DFT results

Formula  Case  Theory  Remark  Vacuum potential energy step change from the unmodified surface, relative to the deep-slab potential [eV]
restructured pre-fluorinated m-HfO2(-111) carrying F, after O-to-F exchange of 1.5 O nm⁻² at 2 F per O removed  A = 1.31 nm² per surface cell  rev-vdW-DF2//r2SCAN+rVV10  a rebuilt layer, which a real surface needn't reach  0.23
GaN(0001), with NH2 on three in four of the top Ga atoms and NH3 on the rest, after replacing 2.9 NH2 per nm² by F  1.05 nm² cell  rev-vdW-DF2//r2SCAN+rVV10  the polar slab has an unscreened field  0.44
originally adsorbate-free Si(111) in the (2×2) adatom/rest-atom reconstruction, with 15.6 H nm⁻² added by adsorption  A = 1.53 nm² per surface cell  RPBE//r2SCAN+rVV10  a rebuilt layer, which a real surface needn't reach; r2SCAN+rVV10 missed its lab check on level shifts  -0.13
hydroxylated α-Al2O3(0001) at 15.3 bridging OH per 100 Å², after replacing 10.2 OH per 100 Å² by F  A = 1.37 nm² per surface cell  RPBE//r2SCAN+rVV10  -  2.46
β-Si3N4(0001) with surface densities of 6.0 nm⁻² NH2 and 6.0 nm⁻² NH, following replacement of 0.7 nm⁻² NH2 with Cl  A = 1.50 nm² per surface cell  r2SCAN+rVV10  -  0.28
initially bare Ge(100), with buckled dimers (p(2×2)), after adsorbing 4.7 F per nm²  1.28 nm² cell  rev-vdW-DF2//r2SCAN+rVV10  r2SCAN+rVV10 missed its lab check on level shifts  1.70
(010) surface of β-Ga2O3, hydroxylated with 5.8 terminal and 5.8 bridging OH groups per nm², following replacement of 11.6 of these groups per nm² with fluorine atoms  A = 1.37 nm² per surface cell  rev-vdW-DF2//r2SCAN+rVV10  a rebuilt layer, which a real surface needn't reach  2.65
hydroxylated MgO(111) with 13.1 bridging OH/nm², plus 1.1 adsorbed HF/nm²  A = 0.92 nm² per surface cell  RPBE//r2SCAN+rVV10  a rebuilt layer, which a real surface needn't reach  0.45
Si0.5Ge0.5(100)-(2×1), with one H on each dimer atom, after adsorbing 1.6 HCl per nm²  1.23 nm² cell  HSE06//r2SCAN+rVV10  a rebuilt layer, which a real surface needn't reach; one random arrangement of the alloy; r2SCAN+rVV10 missed its lab check on level shifts  0.39
HCl-treated bixbyite Y2O3(111) (bare before treatment, 4.6 HCl/nm² adsorbed)  A = 1.94 nm² per surface cell  r2SCAN+rVV10  a rebuilt layer, which a real surface needn't reach  0.75
single layer of MoS2 in which 1.4 S per nm² have been exchanged for F  A = 1.40 nm² per surface cell  RPBE//r2SCAN+rVV10  -  0.07
initially bare rutile SnO2(110), after adsorbing 4.7 HCl per nm²  1.29 nm² cell  r2SCAN+rVV10  sensitive to the slab's thickness  0.01